Calculated properties

At the DFT-PBEsol level, a (100) film of HfZrCoAs (about 10 Å thick (on the ordered crystal's own axes), with P for the outermost As) shows a net magnetic moment of 0.05 μB/atom.

At the r²SCAN+D3(BJ)-ATM+SOC level, Ta2Au (100) [#69] (9.1 Å film) shows a theoretical band gap of 0.00 eV.